When W$_{4}$SeS$_{7}$ (space group Cm, #8) is calculated with PET-OMat-S+D3(BJ) (machine-learned potential), the WSe$_{2}$–WS$_{2}$ mixing energy (P63/mmc endmembers as reference) is 0.544 meV per atom.
When W$_{4}$Se$_{7}$S (space group Cm, #8) is calculated with LDA (remark: doubtful: it includes the strain energy of another functional's geometry), the WSe$_{2}$–WS$_{2}$ mixing energy (P63/mmc endmembers as reference) is 3.265 meV per atom.